[HSE06] CsMnBr3 (cesium manganese bromide) in P63/mmc (remark: not the ground state): total magnetic moment per atom = 1.00 μ_B/atom
[GW (G0W0 from r2SCAN)] Ga4TaNb3O16 (gallium tantalum niobium oxide) in C2, -1.2% uniaxial strain along [001]: theoretical band-gap energy = 5.00 eV
[GFN1-xTB (tight binding)] Si3C4 in C2/m, +1.5% shear strain between [100] and [010]: reciprocal of the direction-averaged inverse hole effective mass = 0.593 mₑ, elastic strain energy = 1.195 meV per atom, tangential stress = 2.413 GPa
[r2SCAN] Mn-Co compound MnCo7 in P-6m2 (remark: doubtful): minimum optical phonon frequency ω_min at the Γ point (imaginary modes negative) = 62.11 cm⁻¹
[LDA] Pb2SSe in R3m: compression modulus = 59 GPa
[LDA] Nb-Mn-Rh-Al compound NbMnRhAl in F-43m: formation energy per atom = -0.49 eV/atom
[PET-OMat-S (machine-learned potential)] CoPt3Ni2Si3 (cobalt platinum nickel silicide) in Imm2, +0.5% uniaxial strain along [001]: average volume per atom = 13.6 A^3/atom
[LDA] Heusler MnCo2Si in Fm-3m, +2% biaxial strain in the (111) plane: largest atomic spin magnetic moment = 2.870 μB, elastic strain energy = 13.34 meV per atom, average in-plane normal stress (+ tensile, − compressive) = 9.942 GPa [experiment: unstrained MnCo2Si (L21, Fm-3m): ordered moment = 3.6 μB (for Mn)]
[HLE17] AuCl3 (gold chloride) in P21/c: electron effective mass = 2.25 mₑ
[PET-OMat-S (machine-learned potential)] CaVNO2 in I4/mcm: average volume per atom = 11.1 A^3/atom
[PET-OMAD-S (machine-learned potential)] Rh3Zn2As (rhodium zinc arsenide) in P-3m1: Voigt–Reuss–Hill shear modulus = 56.73 GPa, Hill-averaged Young's modulus = 154.7 GPa, elastic modulus C11 = 279.7 GPa, elastic modulus C12 = 160.4 GPa, elastic modulus C13 = 129.1 GPa, elastic modulus C33 = 305.7 GPa
[HSE06] ZnAl2HfN4 (zinc aluminum hafnium nitride) in I-42m: theoretical band-gap energy = 3.75 eV